{"formula": "α-quartz SiO2(0001) with 9.7 F per nm²", "case": "etch step (*O)2SiF2 + HF(g) + NH3(g) → (*O)SiF3 + *OH + NH3(g) (HF breaking the Si-O back bond, with NH3 as the proton's relay), 1.44 nm² cell", "xc": "HSE06-D3(BJ)//r2SCAN+rVV10 with a CCSD(T) cluster correction", "remark": "r2SCAN+rVV10 missed its lab check on barriers; a barrierless path may exist; a better way to the gas may need less; a higher saddle may lie on the way; the saddle covers only a later part of the step", "maximum energy increase from any state to any later state along the reaction path, counting desorption [eV]": 0.68}